AlCl3 on unpassivated, bare Ru(10-10), molecular adsorbate, areal density 1.09 nm⁻² | rev-vdW-DF2 | min. d(Al–Ru), adsorbate Al to surface Ru 2.42 angstrom
the gas-phase dissociation Ru(dmbd) → Ru + dmbd, dmbd: 2,3-dimethylbutadiene | CCSD(T)//ωB97X-D3(BJ) (remark: not checked against measurements; some of this molecule's thresholds have a large triples correction; an atom's spin-orbit lowering may be too small) | bond dissociation energy D_0 2.57 eV
the gas-phase dissociation AlCl2(OH2)⁺ → AlCl(OH2)⁺ + Cl | ωB97M-V//ωB97X-D3(BJ) (remark: not checked against measurements) | fragmentation energy at 0 K 4.85 eV
clean copper (100) surface, ordered monolayer of the phosphonic acid C12H27O3P (R-PO(OH)2 → RPO3H* + ½ H2, R = dodecyl) | r2SCAN+rVV10 on rev-vdW-DF2 geometries (remark: this kind of calculation missed its lab check; at one density or more, a proton has passed between the heads, so the equation gives their average form) | packing density with the lowest energy per molecule among 3.94, 4.51 and 5.26 4.51 molecules/nm²
aqueous-phase [TeO(OH)<sub>2</sub>(H<sub>2</sub>O)], disphenoidal geometry, multiplicity 1 | B3LYP-D4/C-PCM with no outer waters | O-H bond distance (most positive H) 0.972 angstrom | zero-point energy correction 134.7 kJ/mol | number of atoms directly bonded to the tellurium atom 4
HCOOH adsorbed on bare RuAl(110), coverage 1.00 per nm², reacted: split into CHO2 (on Al and Ru) and H (on Ru), 1 C-H bond opened | rev-vdW-DF2 (remark: the same calculation in r2SCAN+rVV10 missed its lab check; other products may be lower) | ΔE<sub>ads</sub>, reactive, from the gas phase (exothermic < 0) -1.70 eV
rhodium [Fm-3m, No. 225], (111) ISF, ε<sub>⊥</sub> = −3% (tension positive), energies as enthalpies at the resulting constant normal stress | LDA on r2SCAN geometries (remark: not checked against measurements) | fault energy per unit area 228 mJ/m²
a free-standing (11-20) film of 12 cation layers cut from wurtzite (P63mc) AlN, bare | r2SCAN+rVV10 (remark: not checked against measurements) | mean Bader charge of the cations in cation layer 1, counted inward from the surface and averaged over the two faces 2.35 e | mean Bader charge of the cations in cation layer 2, counted inward from the surface and averaged over the two faces 2.42 e | mean Bader charge of the cations in cation layer 3, counted inward from the surface and averaged over the two faces 2.41 e | mean Bader charge of the cations in cation layer 4, counted inward from the surface and averaged over the two faces 2.42 e | mean Bader charge of the cations in cation layer 5, counted inward from the surface and averaged over the two faces 2.42 e | mean Bader charge of the cations in cation layer 6, counted inward from the surface and averaged over the two faces 2.42 e
reduced-density amorphous SiO<sub>2</sub>, reaction Si-O + HF → Si-F + H-O of one molecule with one Si-O bond, one site picked for a low-lying product, d(Si–O) = 1.63 Å, ∠Si–O–Si = 160°, attacked Si bound to 4 O, leaving O to 2 Si | r2SCAN on r2SCAN+rVV10 geometries (remark: barely checked against measurements; the glass is a bond-switching model; probably about 0.2 eV too low, to judge by coupled cluster on molecules) | energy of the activated complex relative to the free gas and the bare glass 0.66 eV | activation energy relative to the molecule's lowest-energy state next to the bond 1.00 eV
reaction Nb(N(CH3)2)5(g) + 15/2 SiH2I2(g) → NbSi2(s) + 2 SiI4(g) + 7/2 SiI2(g) + 5 HCN(g) + 10 H2(g) + 5 CH4(g) | rev-vdW-DF2 (remark: this method missed its lab check, putting depositions too far uphill) | reaction energy (electronic) 9.43 eV | reaction free energy at 200 °C with each gas at 1 bar -3.08 eV | reaction free energy at 300 °C with each gas at 1 bar -5.34 eV | reaction free energy at 400 °C with each gas at 1 bar -7.61 eV
one additional O atom incorporated in an amorphous Ru<sub>50</sub>Ta<sub>50</sub> matrix, neglecting quantum-mechanical tunneling, mean for the set of cells | RPBE + harmonic transition-state theory on rescaled r2SCAN geometries and vibrations (remark: not checked against measurements; for H in metallic glasses such barriers are mostly above the measured ones; a learned potential made the glass; may be off by several orders of magnitude) | log10 of the diffusion coefficient in m²/s at 25 °C -32.7 | log10 of the diffusion coefficient in m²/s at 100 °C -27.5 | log10 of the diffusion coefficient in m²/s at 400 °C -18.2
ionizing electron–Rh(PF<sub>3</sub>)<sub>2</sub> collision in the gas phase that yields the Rh(PF<sub>3</sub>) cation, a neutral PF<sub>3</sub> fragment and 2 free electrons | PBE0-D3(BJ)//ωB97X-D3(BJ) (remark: not checked against measurements) | thermochemical threshold at 0 K 9.30 eV